First-principles data

r²SCAN gives MnAg6Pt2 (space group Immm) (remark: doubtful: it includes the strain energy of another functional's geometry) a mixing enthalpy with respect to I4/mmm MnPt₈ and I4/mmm MnAg₈ of -15.12 meV per atom. r²SCAN gives Pt₅Ag₃Mn (space group Imm2, #44) (remark: doubtful: it includes the strain energy of another functional's geometry) a mixing enthalpy with respect to I4/mmm MnPt₈ and I4/mmm MnAg₈ of 16.34 meV per atom.